| Crystal | Space group | Case | Theory | Remark | Result |
|---|---|---|---|---|---|
| zirconium disilicide | Cmcm | solute La atoms, Δμi ≤ 0 and vacancy E_f ≥ 0 as the only bounds on the rich limits, no limits from other compounds | r²SCAN | this method missed its lab check | activation energy for Si-vacancy-mediated diffusion at equilibrium under Zr-rich conditions, referenced to the most stable site 0.81 eV; Si-rich equilibrium activation enthalpy of diffusion via V_Si, with its most stable site as the zero of energy 3.98 eV |
| ruthenium monosilicide | Pm-3m | solute Sb atoms, Δμi ≤ 0 and vacancy E_f ≥ 0 as the only bounds on the rich limits, no limits from other compounds | r²SCAN | this method missed its lab check | activation energy for Si-vacancy-mediated diffusion at equilibrium under Ru-rich conditions, referenced to the most stable site 2.26 eV; Si-rich equilibrium activation enthalpy of diffusion via V_Si, with its most stable site as the zero of energy 2.53 eV |